DFT-LDA gives PdPtGe$_{2}$ (Pmn2$_{1}$, orthorhombic) a theoretical band gap E$_{g}$ of 0.00 eV.